Computed values

Q: What does DFT-PBEsol give for the Zr5Ru4Ni(110) surface (P4/mmm) (6.8 Å thick)?
A: The density of states within about 0.2 eV of the Fermi level is 0.759 states/eV per atom.

Q: What does DFT-HSE06 give for the FeCo4Ni7(001) surface (P-1) (6.0 Å thick)?
A: The density of states within about 0.2 eV of the Fermi level is 0.267 states/eV per atom, the spin polarisation near the Fermi level is -4.45 % and the largest spin moment on one atom is 3.330 μB.

Task: estimate the DFT-PBEsol result for CoNiSn4 (R-3m).
Answer: density of states within about 0.2 eV of the Fermi level 0.402 states/eV per atom, shear modulus (Hill average) 44.81 GPa, Young's modulus (Hill average) 117.2 GPa, elastic constant C11 158.2 GPa, elastic constant C12 71.70 GPa and elastic constant C13 75.06 GPa

Task: estimate the DFT-PBEsol result for the Zr5C2N3(110) surface (I4/mmm) (4.6 Å thick).
Answer: density of states within about 0.2 eV of the Fermi level 0.411 states/eV per atom

Task: estimate the r2SCAN+SOC result for the Sc2Al3Ge2(100) surface (C2/m) (4.8 Å thick).
Answer: density of states within about 0.2 eV of the Fermi level 0.548 states/eV per atom

Q: What does DFT-HSE06 give for the Zr3RhN(110) surface (Cmcm) (9.4 Å thick)?
A: The density of states within about 0.2 eV of the Fermi level is 0.621 states/eV per atom.

Task: estimate the BEEF-vdW result for Ti5MoCu2 (I4/mmm).
Answer: density of states within about 0.2 eV of the Fermi level 1.356 states/eV per atom

Q: What does rVV10 give for Hf2VS3Se3 (Cm)?
A: The density of states within about 0.2 eV of the Fermi level is 0.493 states/eV per atom, the spin polarisation near the Fermi level is 84.73 % and the largest spin moment on one atom is 1.160 μB.

Q: What does vdW-DF-C09 give for RuO2 (C2/m)?
A: The density of states within about 0.2 eV of the Fermi level is 0.559 states/eV per atom.

Task: estimate the optB86b-vdW+U result for NdAlH6 (R-3m).
Answer: density of states within about 0.2 eV of the Fermi level 0.730 states/eV per atom, spin polarisation near the Fermi level 91.89 % and largest spin moment on one atom 2.868 μB

Task: estimate the MGGAC result for a film with its surfaces parallel to the (101) planes of Mg5Y (~13 Å slab cut parallel to {301} of the tetragonal parent structure, with Ag occupying the outermost Mg sites).
Answer: density of states within about 0.2 eV of the Fermi level 0.563 states/eV per atom

Task: estimate the DFT-PBEsol result for a film with its surfaces parallel to the (100) planes of LaRhPdP2 (around 8 Å in thickness, indices relative to the ordered structure's axes, outermost La exchanged for Y).
Answer: density of states within about 0.2 eV of the Fermi level 0.616 states/eV per atom

Task: estimate the DFT-r2SCAN result for Pt3Ni4 (Immm).
Answer: density of states within about 0.2 eV of the Fermi level 1.032 states/eV per atom, spin polarisation near the Fermi level -67.98 % and largest spin moment on one atom 0.910 μB

Task: estimate the vdW-DF result for the Sc3Ga(0001) surface (P6_3/mmc) (9.8 Å thick).
Answer: density of states within about 0.2 eV of the Fermi level 1.579 states/eV per atom

Q: What does HSE12s give for the Sc5AsSe5(100) surface (C2/m) (17.1 Å thick)?
A: The density of states within about 0.2 eV of the Fermi level is 0.349 states/eV per atom.

Task: estimate the SG4 result for the (110) surface of Pt4Au5 (I4/mmm) (18.1 Å film).
Answer: density of states within about 0.2 eV of the Fermi level 0.835 states/eV per atom